Simulation summary

## near-surface H out-diffusion in Cu(100), weakest-bound H, 10.2/nm² coverage (6 per cell), rest still adsorbed on the surface, transfer from the most stable site 0–2.15 Å deep up to the most stable surface site, no tunneling correction
RPBE + harmonic transition-state theory on rescaled rev-vdW-DF2 geometries and vibrations results
remark: not checked against measurements; a host atom moved far off its site; metastable, as a structure with another adatom moved lies lower; rough, as the saddle is mainly a motion of other atoms; the saddle leads to a state with another adatom moved; almost no barrier, so only a formal rate
base-10 logarithm of the rate constant in s⁻¹ at 200 °C: 13.0
base-10 logarithm of the rate constant in s⁻¹ at 300 °C: 13.1
base-10 logarithm of the rate constant in s⁻¹ at 400 °C: 13.1

## clean (1̄11)-oriented monoclinic HfO₂ surface, surface O atom (bonded to 3 Hf, and to Cl of the adsorbate; 0.5 Å below the adsorbate-free surface's top heavy atom) beside intact adsorbed ClF3, 0.76 nm⁻² coverage
PBEsol ΔSCF on r2SCAN+rVV10 geometries results
remark: its lab check passed, but had no case like this; at best metastable, as a reacted form is lower
O 1s binding energy (referenced to the vacuum level of the adsorbate-free surface, calibrated to one measured line): 536.41 eV
O 1s binding energy shift relative to the substrate peak: 0.75 eV

## HfO₂ (polar orthorhombic, No. 29) doped with Ba and Nb on 6.25% and 12.5% of the cation sites respectively, stress-free, one Hf₂₆Nb₄Ba₂O₆₄ SQS, homogeneous ferroelectric reversal, oxygen shifting across the cation planes via the Pbcm phase
r2SCAN results
remark: not checked against measurements
energy barrier to polarisation reversal, ΔEb: 102.2 meV per formula unit
energy difference between the reversed and initial states at fixed dopant positions: 1.9 meV per formula unit
c-axis spontaneous polarization, half the polarization change on switching: 66.9 μC/cm2

## HCHO* → HCO* + H* on Ni₂Al₃(101̄1)
non-spin-polarized r2SCAN+rVV10//rev-vdW-DF2 results
remark: the same calculation in rev-vdW-DF2 missed its lab check; these minima needn't be the lowest
ΔE‡_fwd relative to the local minimum adjoining the TS on the reactant side: 0.753 eV
reverse barrier from the local minimum just after the transition state: 0.073 eV

## Mo solute at the fcc Rh Σ3 (112)[11̄0] STGB, number of solute atoms per unit GB area = 1.41 nm⁻²
RPBE results
remark: the same calculation in r2SCAN missed its lab check; the solute's site lies off the boundary plane
ΔE_seg of the lowest-energy segregation site vs. the most stable bulk Rh site (negative = favourable): 0.05 eV

## Al1 N1, K replacing Al (KAl), spin magnetic moments of 1 and 0 μB in charge states +1 and 0, respectively
r2SCAN results
remark: the spin is unsure; may be a broken-symmetry spin state; this method missed its lab check
charge-state transition level (1+/0) referenced to the VBM: 0.66 eV
donor ionization energy (1+/0): 4.25 eV

## Mg3CdTe4 (space group P-43m), P on Te's site, an ordered alloy, in the growth that favours it most, with chemical potentials relative to the elements of -0.19 eV for P and -0.83 eV for Te
r2SCAN+rVV10 with HSE06 band edges results
remark: not checked against measurements
E_f(q = +3, EF = E_VBM): 1.80 eV
E_f(q = +1, EF = E_VBM): 1.29 eV
E_f(q = -1, EF = E_VBM): 2.16 eV
formation energy with the Fermi level at midgap: 0.79 eV

## the aqueous oxidation of the Ge-Ge bond of GeH2(GeH3)-GeH3 (a cluster model of germanium) by HO2⁻, 4 further explicit waters, etchant at 1 mol/L, one-step oxidation
ωB97M-V/C-PCM//B3LYP-D4 results
remark: this method missed its lab check; probably too high, as this functional overestimates saddles with a long O-O bond
Gibbs energy of the transition state relative to the separated reactants (2 Ge-O bonds form, Ge-Ge breaks, O-O breaks and H transfer, 25 °C): 113.7 kJ/mol

## surface step SiH₄* + F* → SiH₃* + HF* on the Si-terminated (111) surface of C54 TiSi₂ with 15.4 pre-adsorbed F per nm², 1.36 nm² surface supercell
harmonic transition-state theory on r2SCAN+rVV10//rev-vdW-DF2 results
remark: the same calculation in rev-vdW-DF2 missed its lab check on clean surfaces' barriers; the surface itself rearranges; the layer rearranges into a lower form than its reference; the layer has a lower arrangement that the search missed; may include a further rebuilding of the surface; the products may have a lower form, or attract; a lower path may have been missed; may be too fast, as any rise to the separated fragments isn't counted
log10(k_rev/s⁻¹) at 300 °C, per site at unit coverages: 13.1

## F-terminated Ge(110) with one F per top-layer Ge atom, etch step (*Ge)GeF3 + H(g) → *Ge• + GeHF3(g) (H• breaking the last Ge-Ge back bond; once the site has reacted with 2 F2), surface unit cell of 1.36 nm²
HSE06-D3(BJ)//r2SCAN+rVV10 results
remark: not checked against measurements; other bonds change too
energy of reaction between the separated reactants and the separated products: -1.84 eV
ΔE from separated reactants to adsorbed products, prior to desorption: -2.37 eV
energy to desorb the gaseous product: 0.53 eV

## Ga1 N1, O replacing N complexed with Be replacing Ga (ON–BeGa), charge 0, atom: O with 3 Ga at 1.95 Å and 1 Be at 2.34 Å, part of the defect
PBEsol ΔSCF on r2SCAN geometries results
remark: such values missed their lab check
O 1s core-level binding energy shift relative to substitutional O on the N site in charge state +1: -0.91 eV

## reaction of the F⁻ anion with SiH₂(GeH₃)–GeH₃ (model compound for SiGe) that cleaves the Si–Ge linkage in water, 4 additional explicit water molecules, 1 M etchant, associative mechanism
ωB97M-V/C-PCM//B3LYP-D4 results
remark: this method missed its lab check
G(reactant complex) − G(separated reactants) at 25 °C: 37.2 kJ/mol
Gibbs free energy change at 25 °C from the separated reactants to transition state 1 (Si-F bond-forming step): 50.0 kJ/mol
ΔG(INT1, adduct) at 25 °C relative to separated reactants: 40.6 kJ/mol
Gibbs free energy of the second intermediate (bond cleaved, new group on the central atom) relative to the separated reactants at 25 °C: 59.0 kJ/mol
G_rel of intermediate 3 (bond cleaved, new substituent on the central atom, 25 °C, zero at isolated reactants): 52.3 kJ/mol
Gibbs free energy change at 25 °C from the separated reactants to transition state 4 (H-transfer step): 66.6 kJ/mol

## second transition state in the aqueous cleavage of the Si-O bond of SiF3-OAl(OH)3⁻ (a cluster model of a silicate of Al) by acid hydrolysis with H3O⁺, 3 further explicit waters, etchant at 1 mol/L, associative path; at this point: H transfer
B3LYP-D4/C-PCM results
distance between the central Si and the leaving O: 1.688 Å
absolute value of the imaginary frequency: 553 cm-1

## Si₄₀O₇₀ model of amorphous SiOₓ with x = 1.75, reaction Si-Si + HCl → Si-Cl + H-Si of one molecule with one Si-Si bond, at one 2.35 Å bond picked for a low transition state, with the attacked Si bonded to 3 O and 1 Si, and the leaving Si to 3 O and 1 Si at angles of 102°, 103° and 132° to the bond, with the molecule beside it, before it reacts
r2SCAN+rVV10 results
remark: the glass is a bond-switching model
d(Si_attacked–Si_leaving): 2.35 Å
d(Si–Cl) between the attacked atom and the Cl from the molecule: 4.02 Å
distance between the attacking molecule's chlorine and the transferring hydrogen: 1.30 Å
distance between the leaving-group silicon and the transferring hydrogen: 2.75 Å

## O_N near the Al₂O₃/Al₀.₂₅Ga₀.₇₅N(0001) interface, interface 1 (Al₂O₃ on Ga-polar Al₀.₂₅Ga₀.₇₅N(0001)), 3.6 Å into the Al₀.₂₅Ga₀.₇₅N
TASK results
remark: one site in one model; the same calculation in HSE06 missed its lab check
ε(+1/-1) − E_VBM, Al₀.₂₅Ga₀.₇₅N: 3.59 eV

## layered hexagonal phase of Zn₀.₆₇Mg₀.₃₃O with hafnium on 4.17% of the cation sites and a compensating cation-vacancy concentration of 4.17% of those sites, constrained to stay flat, σ = 0, single SQS configuration, Zn₂₈Mg₁₆Hf₂O₄₈
r2SCAN results
remark: not checked against measurements
energy relative to the wurtzite phase: 19.8 meV per formula unit

## alpha-Al2O3 (space group R-3c), Ni on Al's site, net spin 1 μB at charge 0 and 2 μB at charge -1
r2SCAN results
remark: such values missed their lab check
0 K emission peak width (FWHM) for capture of a CBM electron by the 0 charge state: 0.75 eV

## the second intermediate in the aqueous cleavage of the Si-N bond of Si(NH2)F2-NHSiH3 (a cluster model of silicon nitride) by HF2⁻ with NH4⁺, 3 further explicit waters, etchant at 1 mol/L, its parts already together, associative path; at this point: adduct
ωB97M-V/SMD//B3LYP-D4 results
Wiberg bond order (WBO) of the silicon–nitrogen bond to the leaving group: 0.81
IAO atomic charge at the Si centre: 1.95 e
leaving-nitrogen IAO charge: -1.19 e

## reaction Ru(cymene)(chd)* → Ru(chd)* + cymene* on Ru(10-11), chd: 1,3-cyclohexadiene, cymene: p-cymene
harmonic transition-state theory on RPBE//rev-vdW-DF2 results
remark: an adsorbate's ring lies on the surface, and has nearly left its metal; the program warned about an electronic state; the path may rise further; only an estimate, as no saddle converged
log10(k_rev/s⁻¹) at 300 °C, per site at unit coverages: -20.9

## excess In atom in non-crystalline Ga₂O₃, charge state +3, ground-state site in each structural model, averaged over models
r2SCAN results
remark: a learned potential made the glass
QTAIM charge of In: 1.98 e
net magnetic moment (spin): 0.0 μ_B

## W(110) (clean surface), surface W atom (bonded to H and 10 W, and to C and Mo of the adsorbate; 0.1 Å above the adsorbate-free surface's top heavy atom) beside intact adsorbed Mo(C6H6)2, 0.88 nm⁻² coverage
r2SCAN+rVV10 results
remark: partly dissociated, with a bond stretched by over 18%
length of the W–H bond: 2.09 Å
d_min(W–W): 2.74 Å
W-W bond length (max): 3.22 Å
W–C bond length to the adsorbate: 2.45 Å
W–Mo bond length to the adsorbate: 3.00 Å

## chlorine-doped P6₃mc GaN with 1.39% substitution on the nitrogen sublattice (6.1×10²⁰ dopant atoms/cm³), periodically repeated neutral dopants, lattice constants fixed at the undoped r2SCAN values, no SOC
TASK on r2SCAN geometries results
remark: not checked against measurements
EF − E_CBM of the pure host at equal electron concentration with a homogeneous compensating background charge: 1.334 eV

## bare bixbyite In2O3(111), C atom (bonded to 2 H, C and S) of intact adsorbed EtSH, coverage 0.56 per nm²
r2SCAN ΔSCF on r2SCAN+rVV10 geometries results
remark: not checked against measurements; at best metastable, as a reacted form is lower
CLS of C 1s relative to C bonded to 2 H, C and S in ethanethiol vapour: -0.27 eV
initial-state part of the C 1s shift (relative to C bonded to 2 H, C and S in gaseous EtSH): 1.25 eV
final-state (screening) part of the C 1s shift (relative to C bonded to 2 H, C and S in gaseous EtSH): -1.52 eV

## (101)-oriented alpha-cristobalite SiO₂ with 4.9 Q3 Si-OH surface sites per nm², band of the antisymmetric deformation of CH3 bonded to Si (6 modes per cell) at the reacting site before the step O-SiMe3* + SiCl4 → O-SiCl3* + SiMe3Cl (earlier: SiMe3(NMe2) binds at O-H and loses NMe2 as HNMe2), 1.6 nm² supercell
HSE06-D3(BJ) results
remark: such values missed their lab check in r2SCAN+rVV10
mean harmonic wavenumber weighted by IR intensity: 1457 cm-1